1. HfZrO4 in P-4m2, +3% biaxial strain in the (001) plane: PBEsol energy relative to the unstrained cell 33.65 meV/atom, mean in-plane stress, positive in tension 16.08 GPa
2. In2Ga3Sb5 in No. 44, under uniaxial strain of -3.6% in the [100] direction, other dimensions fixed: PET-MAD-S 1.6 (machine-learned potential) energy relative to the unstrained cell 10.73 meV/atom, uniaxial stress, positive in tension -3.128 GPa
3. ZrSi3O8 in No. 143, -0.8% strain applied along the [0001] axis: PET-OMAD-S (machine-learned potential) energy relative to the unstrained cell 0.484 meV/atom, uniaxial stress, positive in tension -1.023 GPa
4. Zn5S4Se in No. 160, +1% strain applied along the [0001] axis: PBEsol energy relative to the unstrained cell 0.655 meV/atom, uniaxial stress, positive in tension 1.185 GPa
5. ZrCl4 in P2/c, -3.6% biaxial strain in the (001) plane, other dimensions held: PBE+D3(BJ) energy relative to the unstrained cell 8.135 meV/atom, mean in-plane stress, positive in tension -1.296 GPa
6. Al6P5N in No. 157, ε_biax = +2.4% in the (0001) plane: GFN1-xTB (tight binding) energy relative to the unstrained cell 10.63 meV/atom, mean in-plane stress, positive in tension 3.397 GPa
7. alpha-NaAlO2 in R-3m, -2.4% biaxial strain in the (0001) plane: PBE energy relative to the unstrained cell 14.96 meV/atom, mean in-plane stress, positive in tension -10.35 GPa
8. B1 silver chloride, under uniaxial strain of +1.5% in the [110] direction, other dimensions fixed: LDA energy relative to the unstrained cell 1.172 meV/atom, uniaxial stress, positive in tension 1.239 GPa
9. HgZnTe2 in R3m, +4.5% shear strain between [1-100] and [0001]: PBEsol energy relative to the unstrained cell 3.125 meV/atom, shear stress 0.714 GPa
10. D022 TaAl3 in I4/mmm, +1% uniaxial strain along [110]: PET-OMat-S (machine-learned potential) energy relative to the unstrained cell 1.212 meV/atom, uniaxial stress, positive in tension 2.461 GPa
11. In6PNAs4 in No. 25, ε_biax = -2.4% in the (001) plane: GFN1-xTB (tight binding) energy relative to the unstrained cell 5.467 meV/atom, mean in-plane stress, positive in tension -1.459 GPa
12. Hf2Nb2CrN5 in No. 139, +2.4% (001) biaxial strain, out-of-plane dimension fixed: PBEsol (remark: doubtful) energy relative to the unstrained cell 24.20 meV/atom